DFT results

Calculations on Ti3Ta2NbRu6 (space group P4mm) with AM05 yield a density of states N(E) averaged over approximately E_F ± 0.4 eV of 1.077 states/eV per atom. With HSE06 hybrid DFT, we obtain for Sr2NiPt3Ge4 (space group P-4m2) a mean atomic volume of 19 A^3/atom. Calculations on VRuCoPt (space group Pmmm) with r2SCAN meta-GGA yield a density of states N(E) averaged over approximately E_F ± 0.4 eV of 0.729 states/eV per atom. Calculations on Lu substituting for Sc in Sc2NiAl8 (space group P4/mmm) (1 in 8) with PBEsol+DMFT yield a highest long-lived on-site d-electron moment in the paramagnetic (PM) phase of 0.033 μB and an instantaneous d-shell moment (maximum over sites) of 0.950 μB. Calculations on the (110) face of BaSr2Zn (space group P4mm) (8.5 Å film) with HSE06 hybrid DFT (remark: doubtful: it includes the strain energy of another functional's geometry) yield a surface energy γ of 0.4 J m-2. Calculations on Ca3Ga2Ge4 (space group C2/m) with optPBE-vdW (remark: doubtful: it includes the strain energy of another functional's geometry) yield an E_form of -0.5 eV atom⁻¹. Calculations on the (001) face of lithium superoxide (LiO2) (space group Pbca) (7.4 Å film) with r2SCAN meta-GGA yield a computed smallest direct gap of 0.711 eV. Calculations on Sn substituting for Bi (7-fold site) in Bi2OSF2 (space group Pmc21) (1 in 8) with r2SCAN meta-GGA yield a computed widest band gap in the vicinity of the Fermi level of 1.229 eV and a computed ε(lowest unoccupied) − ε(highest occupied) of 0.818 eV.